crystal & space group & system & functional & remark & result \\
\hline
4H-SiC & P63mc & As on Si's site next to interstitial H, on the quasi-cubic site of Si, net spin 1 μB at charge +1 and 0 μB at charge 0, in a metastable form at charge 0 & HSE06 & one charge is never the lowest (negative U); such energies were too low in their lab check & photon energy of vertical emission on electron capture at charge +1, if radiative 1.20 eV; vertical photoionisation energy for electron release from charge state 0 2.42 eV; photon energy of vertical emission on hole capture at charge 0, if radiative 0.72 eV; vertical hole photoionization energy of the defect in charge state +1 1.95 eV \\
In-Zn-O in the amorphous phase (In:Zn at. ratio 1:2) & - & Zn atom (bonded to 5 O; 3.55 Å from the defect) at an O vacancy holding one H (charge +1; as H on metal; the missing O was bonded to 2 In and 2 Zn; nearest metals Zn at 1.9 Å, In at 2.1 Å, In at 2.2 Å, Zn at 2.7 Å and Zn at 3.4 Å) & LAK on r2SCAN geometries & such values missed their lab check; a learned potential made the glass; includes a lasting rearrangement of the glass & C_Q(⁶⁷Zn) 28.1 MHz \\
the transition state of the gas-phase ligand exchange TaCp(CO)4 + AlH3 → TaH(CO)4 + AlH2Cp & - & singlet path, step 1 of 2 & ωB97X-D3(BJ) & - & tantalum–carbon distance for the bond that the reaction cleaves 2.49 Å; Ta-C MBO (bond broken on reaction) 1.26; aluminum–hydrogen distance for the bond that the reaction cleaves 1.63 Å; Al-H MBO (bond broken on reaction) 0.69; Ta–H distance (bond formed in the reaction) 2.19 Å; Mayer bond index of the Ta-H bond that the reaction creates 0.18 \\
aqueous-phase scission of the tin–oxygen bond in Sn(OH)F2-OSn(OH)3 (a molecular model for SnO2) by H3PO4 & - & pathway with the entering group first bound to the metal, at 1 M etchant with 3 more explicit waters & PBE0-D3(BJ)/SMD//B3LYP-D4 & this method missed its lab check; rough, as its top isn't a saddle; the metal has fewer neighbors than in many solids, so may react far more easily than its film; the metal may hold too few waters; ωB97M-V's barriers on metals are below measured ones; forms with a further bridge, which can be much lower, were left out & ΔG‡ at 25 °C (maximum rise in G from the reactants or any prior minimum) 45.4 kJ mol⁻¹; log₁₀(k_TST/s⁻¹) per bond (25 °C, [etchant] = 1 M) 4.8 \\
HCOOH* → CHOH* + O* on Rh(111) with 2.5 nm⁻² of preadsorbed N,N'-dimethylacetamidinate & - & 1.57 nm² cell, Me-amd: N,N'-dimethylacetamidinate & r2SCAN+rVV10//rev-vdW-DF2 & the same calculation in rev-vdW-DF2 missed its lab check on clean surfaces' barriers; the barrier may be too high, as the path starts above the reactants' lowest state; the slab's lower magnetic state isn't used; the clean surface's value is doubtful; the clean surface's cell may differ in width & transition-state destabilization relative to the clean surface, both energies referenced to the gas (positive = less stable) -0.13 eV \\
amorphous Ta2O5 surface at a coverage of 4.7 OH per nm² & - & surface O atom (bonded to Ta, and to Ta of the adsorbate; 1.0 Å below the adsorbate-free surface's top heavy atom) beside the adsorbed product of the step O-H* + TaCl5 → O-TaCl4* + HCl, adsorbate coverage of 0.79 per nm² & r2SCAN+rVV10 & one small patch, and a learned potential made the glass; the surface is metastable, as it has a lower form; the product may have lower forms & O–Ta bond length 2.11 Å; bond length between surface O and adsorbate Ta 1.77 Å \\
clean Ge(100)-p(2×2) surface with asymmetric dimers & - & surface Ge atom (bonded to H and 3 Ge; 0.4 Å below the adsorbate-free surface's top heavy atom) beside reacted HI (split into I (on Ge) and H (on Ge)), adsorbate coverage of 0.78 per nm² & r2SCAN+rVV10 & other products may be lower & Ge–H bond length 1.54 Å; shortest Ge-Ge bond distance 2.46 Å; max. Ge-Ge bond distance 2.51 Å \\
reconstructed m-HfO2(001) with S_O substitutions at 0.9 nm⁻², introduced after reconstruction of the bare surface & - & recoil ejection of Hf from the surface, kick along the outward normal to the Hf atom, which has 5 Hf-O and 1 Hf-S bonds to the surface and lies 0.88 Å below the highest atom, 1.06 nm² cell at 0 K, one trajectory after a recoil of 15.38 eV, the departing fragment being the kicked atoms with any ligands that hung on them, less any that have broken away & r2SCAN molecular dynamics & may be off, as the trajectory didn't conserve energy well & upward displacement of the departing fragment at t = 131.11 fs 3.52 Å; upward displacement of the departing fragment at t = 172.74 fs 4.02 Å; upward displacement of the departing fragment at t = 219.7 fs 4.51 Å; upward displacement of the departing fragment at t = 269.36 fs 5.02 Å \\
amorphous phase of In-Ga-Zn-O with 3:1:2 cation stoichiometry & - & In atom (bonded to 5 O; 3.90 Å from the defect) at an O vacancy holding two H (charge +2; as one H on metal and a hydroxyl; the missing O was bonded to 4 In; nearest metals In at 2.1 Å, In at 2.3 Å, In at 2.3 Å, In at 2.6 Å and Ga at 3.5 Å) & r2SCAN & such values missed their lab check, which had only other elements; a learned potential made the glass; the sign means little, as η is near 1 & C_Q (e²qQ/h) of ¹¹⁵In -185 MHz; asymmetry η_Q of the quadrupole coupling tensor 0.94 \\
In at the Σ19 (116)[1-10] symmetric tilt grain boundary in bcc Mo & - & most stable site, one solute atom per 0.61 nm² & r2SCAN & - & shortest In–Mo interatomic distance involving the solute 2.76 Å; Bader charge on the In solute atom 0.09 e; volume of the Voronoi polyhedron around the In solute 20.8 Å³ \\
O3 adsorbed on a bare RuO2(110) slab & - & coverage 0.85 per nm², reacted: split into O2 (on Ru) and O (on Ru), 1 O-O bond opened & vdW-DF2 & the same calculation in r2SCAN+rVV10 missed its lab check; other products may be lower & ΔE_ads, reactive, from the gas phase (exothermic < 0) -3.55 eV \\
the aqueous cleavage of the Si-Si bond of Si(SiH3)3-SiH3 (a cluster model of silicon) by F⁻ with NH4⁺ & - & 3 further explicit waters, etchant at 1 mol/L, its parts already together, direct path with no adduct & PBE0-D3(BJ)/SMD//B3LYP-D4 & this method missed its lab check; the change with temperature is unreliable & log10 of the pseudo-first-order Eyring rate constant per bond in s⁻¹ at 80 °C and 1 mol/L preassociated etchant -9.7 \\